First-principles data

## (101)-oriented α-cristobalite SiO2 with surface concentrations of 2.4 × 10¹⁴ OSi(CH3)3/cm² and 2.4 × 10¹⁴ OH/cm², C atom (in C6H10; bonded to 3 H and C; one of 2 alike) of reacted 3-hexyne (turned into C7H13 (with CH3 from the slab, on Si)), surface concentration Γ = 0.61 nm⁻²
HSE06 ΔSCF on r2SCAN+rVV10 geometries results
remark: its lab check passed, but had no case like this; one of several forms of this termination; other products may be lower
C 1s core-level binding energy (CLBE, from the surface's pre-adsorption vacuum level, aligned to one measured peak): 289.13 eV

## beta-Ga2O3, point defect P_O, charge 0, spin 1/2, on the O site with 3 Ga at a mean 1.91 Å, about Cs symmetry, nucleus: Ga with 6 O at 1.94 to 2.08 Å, 4.51 Å from the atom with the most spin, mean of 2 alike
PBEsol on HSE06 geometries results
remark: this charge is never the stable one; the isotropic part lacks core polarization
Fermi contact term for ⁶⁹Ga: 26.9 MHz
b(⁶⁹Ga) (axial hf term, A∥ = a + 2b): 2.18 MHz

## Ag3O [P-31m, trigonal], r2SCAN-optimized geometry
LAK results
remark: it has a gap, or nearly one, in some functional, so may be no metal
Sharvin conductance per unit area through the (0001) plane: 0.0704 ×10¹⁵ S/m²
Sharvin conductance per unit area through the (10-10) plane: 0.0630 ×10¹⁵ S/m²
Sharvin conductance per unit area through the (11-20) plane: 0.0627 ×10¹⁵ S/m²
Sharvin conductance per unit area through the (10-11) plane: 0.0661 ×10¹⁵ S/m²

## 4H-CSi, (v_C + F_C) complex, 4H polytype, charge 0, spin 1/2, on the quasi-cubic site of C and the quasi-cubic site of C, about C1 symmetry, nucleus: Si with 4 C at 1.85 to 1.90 Å, 2.9 Å from the atom with the most spin
r2SCAN on HSE06 geometries results
Voronoi spin population of the atom: 0.026 electrons